When La3Pd2Au3 (Cmcm) is calculated with HSE06, the theoretical energy gap is 0.00 eV.